First-principles data

RPBE on rescaled r2SCAN geometries gives chlorine trapped by the carbon vacancy in hexagonal WC (tungsten carbide) [P-6m2] (Cl coordination: 6 W + 8 C) (remark: not checked against measurements; the small cell strains the interstitial, raising its energy) an interstitial Cl–vacancy binding energy without zero-point correction (positive = attractive) of 7.33 eV and an energy released when the vacancy captures an interstitial Cl atom (positive if exothermic, with r²SCAN zero-point correction) of 7.32 eV.

PBEsol on rescaled r2SCAN geometries predicts that Cl trapped at a vacancy in Ti [P63/mmc] (Cl next to 5 Ti) (remark: not checked against measurements) has an interstitial Cl–vacancy binding energy without zero-point correction (positive = attractive) of 1.07 eV and an energy released when the vacancy captures an interstitial Cl atom (positive if exothermic, with r²SCAN zero-point correction) of 1.08 eV.